Computed values

Within r2SCAN meta-GGA, SrCaPd2Al4 in Amm2 is found to have a volume of 21.4 Å³/atom.